DFT results

Within PBEsol on r2SCAN geometries, a Ti-on-W substitution in tungsten carbide (WC) (P-6m2) (remark: not checked against measurements; may not be converged with the cell's size) is found to have a Ti impurity formation energy, referenced to bulk Ti and bulk W of 0.16 eV.